Ti4InB2C2 in R3m, no. 160 | DFT (r2SCAN) | net moment: 0.00 μB per atom